Calculated properties

RPBE gives NiGe [Pnma, #62] (MnP prototype, b < a < c setting, pure shear stress on (010) along [100], other strains free to relax) (remark: the same calculation in r2SCAN missed its lab check) an ideal shear strength (first peak of the true stress) of 11.3 GPa.
DFT-PBEsol gives Si2N2O [Cmc2_1, #36] (Si2N2O-type (a > b > c), shear in the [110] direction on the (001) plane, remaining stresses relaxed to zero) (remark: the same calculation in r2SCAN missed its lab check; the crystal gives way abruptly) an ideal shear strength (first peak of the true stress) of 16.6 GPa.
DFT-r2SCAN predicts that CuBe [Pm-3m] (in shear on (110) along [001], other stresses relaxed) (remark: this method missed its lab check; in r2SCAN an instability sets in before the peak) has an ideal shear strength (first peak of the true stress) of 18.5 GPa and a ratio of the ideal strength to the shear modulus of 0.133.
RPBE gives an ordered alloy with In on 1 of 4 Ga sites in GaN [P63mc] (wurtzite structure, neutral Ga3InN4 cell of symmetry P3m1, In fills whole (0001) planes, in shear on (10-10) along [-12-10], other stresses relaxed) (remark: not checked against measurements; earlier instabilities weren't tested) an ideal shear strength (first peak of the true stress) of 14.5 GPa, an engineering shear strain at the peak stress of 28 % and a change in the ideal shear strength from the pure host's of -21.8 %.
RPBE predicts that BAs [F-43m, #216] (pure shear stress on the (110) plane in the [001] direction) (remark: the same calculation in r2SCAN missed its lab check) has an ideal shear strength (first peak of the true stress) of 26.3 GPa.
DFT-PBEsol predicts that BeSe [F-43m] (in shear on (111) along [-1-12], other stresses relaxed) (remark: the same calculation in r2SCAN missed its lab check) has an ideal shear strength (first peak of the true stress) of 14.3 GPa.
DFT-PBEsol gives a periodically ordered alloy containing 1 Bi_P per 8 P lattice sites in InP [F-43m, #216] (neutral In8P7Bi supercell, space group F-43m, (111)[11-2] shear, all other stress components relaxed) (remark: not checked against measurements; earlier instabilities weren't tested) an ideal shear strength (first peak of the true stress) of 2.75 GPa, an engineering shear strain at the peak stress of 19.2 % and a change in the ideal shear strength from the pure host's of -30.9 %.
RPBE gives BP [F-43m, #216] (pure shear stress on the (111) plane in the [1-10] direction) (remark: the same calculation in r2SCAN missed its lab check) an ideal shear strength (first peak of the true stress) of 27.3 GPa.